trigonal VWS₃Se [P3m1] / LAK / net spin moment: 0.2 μB/atom
orthorhombic Nb₄Mn₃Fe [Pmmm], (010) in-plane biaxial strain of +0.8% / DFT (r2SCAN) / net spin moment: 0.1 μB/atom
rhombohedral Ca₂OsBiO₆ [R3̄] / optB88-vdW / net spin moment: 0.3 μB/atom
FeIr3 [I4/mmm] / hybrid DFT (HSE06) / net spin moment: 1.0 μB/atom
cubic MgZrCoIn [F4̄3m], with the lattice vectors of MgZrIrIn / mTASK (remark: doubtful) / net spin moment: 0.1 μB/atom
tetragonal TiAu₂Al [P4/mmm] / LDA (VWN) / net spin moment: 0.0 μB/atom
trigonal Zr₂TiVS₈ [P3̄m1], at a pressure of 4 GPa / HSE06+D3(BJ) / net spin moment: 0.1 μB/atom
trigonal Fe₆O [P3̄1m] / DFT (LDA) / net spin moment: 2.3 μB/atom
tetragonal MgMnGe [P4/nmm] / DFT (PBEsol) / net spin moment: 0.6 μB/atom
tetragonal CoNi₅ [P4/mmm], +1.5% biaxial strain parallel to (001), zero out-of-plane strain / AM05 / net spin moment: 0.8 μB/atom
rhombohedral Mn₂Fe₃Pt₃ [R3m] / DFT (PBEsol) / net spin moment: 0.0 μB/atom
rhombohedral Ba₃NiO₄ [R3̄c], +2% uniaxial deformation along [0001] / SOGGA11-X / net spin moment: 0.2 μB/atom